First-principles data

Compound, Case, Theory, ²⁷Al quadrupolar coupling constant [MHz], Spin density integrated over the atom's Voronoi cell [electrons]
sapphire (aluminum oxide), "V_Al-Si_Al complex, charge -1, spin 1/2, about C1 symmetry, nucleus: Al with 6 O at 1.91 to 1.93 Å, part of the defect, 3.75 Å from the atom with the most spin", r2SCAN on HSE06 geometries, 3.42, 0.000